Simulation summary

## ordered AlAs$_{0.75}$P$_{0.25}$ [P$\bar{4}$3m, #215]
PET-OMat-S+D3(BJ) (machine-learned potential) results
atomic volume: 22.1 Å³ per atom

## ZrHf$_{6}$C$_{4}$N$_{3}$ [R3m, #160]
GGA-PBEsol results
E$_{form}$: -1.46 eV/atom

## Zn2TeSe [P3m1]
MACE-MPA-0 (machine-learned potential) results
min. optical phonon freq. at Γ (imag. as negative): 34.08 cm-1

## In2PSb [P-4m2]
PET-OMAD-S (machine-learned potential) results
min. optical phonon freq. at Γ (imag. as negative): 35.81 cm-1